DFT results

When Si: the Si(001) surface with 3 Al and 1 O added, structure cd44dc is calculated with r2SCAN, the ΔE vs. initial structure is -0.96 eV.